{"compound": "K₂HgTe₂", "space_group": "No. 72", "system": "Se substitutional on Te, 1 in every 12 substituted", "method": "PBEsol", "computed maximum gap around the Fermi energy [eV]": 1.181, "computed ε(lowest unoccupied) − ε(highest occupied) [eV]": 1.181}
{"compound": "δ-AuSn", "space_group": "No. 194", "system": "Ag substitutional on Au, 4.17% Ag doping", "method": "r2SCAN", "cell parameter a [Å]": 4.348, "c-axis lattice parameter [Å]": 5.602, "average distance from the impurity site to the 8 nearest atoms [Å]": 2.873, "ΔV_atom/V_atom [%]": -0.310}